Simulation summary

At the GGA-PBE level, InAl3Hg2Se8 [C2] (remark: doubtful: it includes the strain energy of another functional's geometry) shows a formation energy of -0.63 eV/atom.

According to GGA-PBE, cubic TaC has a formation energy of -0.65 eV/atom. In the lab, TaC (Fm-3m) shows a formation enthalpy of -140 kJ/mol (NaCl-type).